Calculated properties

Within r²SCAN+U+rVV10, trigonal LiBiMnCl6 (P-31c, trigonal) is found to have a formation energy per atom of -1.49 eV/atom.